First-principles data

compound; case; theory; remark; result
formation of [Zr(C2H2O3)(OH)2(H2O)3] and H2O from [Zr(OH)4(H2O)2] and C2H4O3 in aqueous solution; ligand, in any protonation state: glycolate; ωB97M-V/SMD//B3LYP-D4 with no outer waters; not checked against measurements, and ωB97M-V/SMD's mean absolute error on binding constants is 8.1 log units; "logarithmic equilibrium constant log K at 25 °C 5.8; Δ_rG⦵(25 °C) -33.3 kJ/mol"
tungsten at the coincidence-lattice interface of rhodium (111) with the titanium-terminated (111) face of TiN; 1.00 nm² of interface per solute atom, surface cell ratio 16:13, relative rotation 13.9°, residual TiN strain -0.4% / -0.4%; DFT-PBEsol; "the same calculation in r2SCAN missed its lab check; an idealized interface, with no sites tried inside the TiN; the conductor would break within itself first"; change in Griffith work of interfacial separation per solute atom (Rice-Wang, negative if embrittling), solute on the TiN fracture surface 3.96 eV
clean (2 × 1) Si(001) surface; "band of the symmetric Si-Cl stretch of Cl bonded to Si (mixed with the skeletal bend at SiH bonded to C and two Cl; one mode per cell) at the reacting site after the step SiH2Cl2(g) → SiHCl2* + H* (at the two atoms of one dimer (bare Si and bare C)), in-plane cell area of 2.4 nm²"; rev-vdW-DF2; the product may have lower forms; mean length of the bonds involved in the stretch 2.071 Å
gaseous MeSH; name: methanethiol; binary-encounter-Bethe (BEB) theory on Hartree-Fock orbitals with an ωB97M-V threshold; not checked against measurements; "ionization rate constant K_iz for Maxwellian electrons at T_e = 2 eV 2.6e-16 m³/s; ionization rate constant K_iz for Maxwellian electrons at T_e = 3 eV 1.9e-15 m³/s; ionization rate constant K_iz for Maxwellian electrons at T_e = 5 eV 1.1e-14 m³/s; ionization rate constant K_iz for Maxwellian electrons at T_e = 10 eV 5.3e-14 m³/s"